Simulation summary

Compound & Symmetry & Case & measured & Functional & Remark & Result \\
\hline
CuAlSe2 & R3m & - & CuAlSe2 (I-42d): band gap = 2.67 eV (direct) & r²SCAN & - & calculated E_gap 0.0 eV \\
CrRuFe2 & P4/mmm & +2.4% uniaxial strain along [110] & - & BEEF-vdW & doubtful & volume 13 Å^3/atom \\
PbPt₆Ta & No. 38 & +0.5% biaxial strain in the (100) plane & - & HSE06 & - & average DOS within approximately ±0.4 eV of the Fermi level 0.368 states/eV per atom \\
magnesium molybdate (MgMoO₄) & No. 15 & - & MgMoO4 (C2/m): formation enthalpy = -2.384 eV/atom (298 K) & HSE06 & doubtful: it includes the strain energy of another functional's geometry & enthalpy of formation -2.2 eV per atom \\